{"formula": "short-circuited metal-insulator-metal stack (metal: Al(111), insulator: wurtzite Al0.67Sc0.33N(0001))", "case": "8 cation planes thick, ordered alloy with zigzag chains of the rarer cation, fcc Al strained to fit the film, abrupt single-domain model, polarized from bottom to top, with one N moved from the film's outermost layer into the electrode at the top interface, one per 55 Å², neutral cell", "xc": "LDA on r2SCAN+rVV10 geometries", "remark": "not checked against measurements; an electrode reconstructed", "energy to transfer that N atom into the electrode [eV]": 2.30}